Computed values

1. cubic ZrOS: HSE calculated band gap Eg 3.54 eV